Simulation summary

r2SCAN+rVV10 predicts that monoclinic Sn3Se2S2 (C2/m, monoclinic) has a constant-volume specific heat capacity at 298 K of 0.288 J/g·K. r2SCAN+U gives monoclinic WCoLaNaO6 (P21, monoclinic) a u_rms(O) along a at 298 K of 0.087 Å, a square root of the b-axis mean-square displacement of O at 298 K of 0.092 Å and an rms displacement of O along c at 298 K of 0.089 Å. r2SCAN meta-GGA gives orthorhombic PuBa2N3 (Cmcm, orthorhombic) a magnetization M of 0.00 Bohr magnetons per atom. HSE06+SOC gives valence-band holes in triclinic Ge7Si9 (P1, triclinic) a thermopower at 900 K for a doping level of 1e+18 cm⁻³ of 577 uV/K, a thermopower at 900 K for a doping level of 1e+19 cm⁻³ of 426 uV/K, a thermopower at 900 K for a doping level of 1e+20 cm⁻³ of 239 uV/K and a thermopower at 900 K for a doping level of 1e+21 cm⁻³ of 82 uV/K.